DFT results

BLYP run on CsNa2As (space group #59), Cd replacing Na (Cd_Na), 1-in-16 replacement (remark: doubtful) finished: net spin magnetisation per cell = 0.000 μ_B, maximum atom-resolved spin moment = 0.000 μ_B
PBEsol run on CuCNS (space group P63mc), Be substituting for Cu, 1 in 8 (remark: doubtful) finished: net spin magnetisation per cell = 0.228 μ_B, maximum atom-resolved spin moment = 0.018 μ_B
r²SCAN+rVV10 run on ilmenite-type LiNbO3, Re replacing Nb (Re_Nb), 1-in-8 replacement finished: net spin magnetisation per cell = 2 μ_B, maximum atom-resolved spin moment = 1.002 μ_B
LDA run on CaCu3Sn4O12 (space group Im-3), neutral Cu vacancy, 40-atom cell (remark: doubtful: the run may have ended in a false, metastable or unconverged electronic or spin state) finished: net spin magnetisation per cell = 0.000 μ_B, maximum atom-resolved spin moment = 0.000 μ_B
PBEsol run on Ti2CN (space group #156), vanadium replacing Ti (site 6 of 6), 1-in-24 replacement (remark: doubtful) finished: net spin magnetisation per cell = 1.014 μ_B
revPBE0 run on Cs2RbK2CuSb2 (space group R-3m), neutral Rb vacancy, 32-atom cell finished: net spin magnetisation per cell = 1 μ_B, maximum atom-resolved spin moment = 0.075 μ_B
r2SCAN run on baddeleyite-type HfO2, Mg replacing Hf (Mg_Hf), 12.5% Mg substitution finished: net spin magnetisation per cell = 2 μ_B, maximum atom-resolved spin moment = 0.617 μ_B
TASK run on ilmenite-type CuVO3 (space group #148), Ir replacing Cu (Ir_Cu), 1-in-8 replacement finished: net spin magnetisation per cell = 2 μ_B, maximum atom-resolved spin moment = 1.002 μ_B